Within rev-vdW-DF2, Ta4WN4Cl4 in P3m1 (at 6 GPa) is found to have a cell length a of 3.096 Å, a lattice constant c of 23.95 Å, a calculated density of 9.234 g/cm3, an average nearest-neighbour interatomic distance of 2.202 Å, a minimum distance from Ta to its nearest neighbors of 1.957 Å and a d_max from Ta to its first coordination shell of 2.029 Å. AgCr2Ga3O8 in Pmna was studied in PBE+U, where its cell length a equals 6.068 Å, its lattice constant b equals 6.470 Å and its lattice constant c equals 8.079 Å. Within GGA-PBEsol, Ag3Br2I in I4/mmm is found to have a cell length a of 4.114 Å, a lattice constant c of 17.18 Å, a calculated density of 6.969 g/cm3 and an average nearest-neighbour interatomic distance of 2.811 Å. Within GGA-PBE, layered perovskite SRO214 ((001)-plane biaxial strain: -1.6%) is found to have a cell length a of 3.819 Å, a lattice constant c of 13.02 Å, a calculated density of 5.952 g/cm3, an average nearest-neighbour interatomic distance of 2.126 Å, a minimum distance from Sr to its nearest neighbors of 2.464 Å and a d_max from Sr to its first coordination shell of 2.717 Å. In experiments on unstrained Sr2RuO4 (K2NiF4 type, I4/mmm), a = 3.871, c = 12.702 Å and the density is 5.911 g/cm³. Sn2P in I41/amd was studied in GGA-PBEsol, where its cell length a equals 5.482 Å, its lattice constant c equals 9.091 Å, its calculated density equals 6.524 g/cm3, its average nearest-neighbour interatomic distance equals 2.750 Å, its minimum distance from Sn to its nearest neighbors equals 2.750 Å and its d_max from Sn to its first coordination shell equals 3.042 Å. Within GGA-PBE, ZrTi2Nb2N5 in R3m is found to have a cell length a of 3.096 Å, a lattice constant c of 38.20 Å, a calculated density of 6.956 g/cm3, an average nearest-neighbour interatomic distance of 2.181 Å, a minimum distance from Ti to its nearest neighbors of 2.140 Å and a d_max from Ti to its first coordination shell of 2.162 Å. Within GGA-PBEsol, Ag3LiS2 in Ibam is found to have a cell length a of 6.796 Å, a lattice constant b of 11.83 Å, a lattice constant c of 6.184 Å, a calculated density of 5.273 g/cm3, an average nearest-neighbour interatomic distance of 2.354 Å and a minimum distance from Li to its nearest neighbors of 2.419 Å. CdHg3I8 in P-42m was studied in PBE+D3(BJ), where its cell length a equals 6.231 Å, its lattice constant c equals 12.43 Å, its calculated density equals 5.950 g/cm3 and its average nearest-neighbour interatomic distance equals 2.828 Å.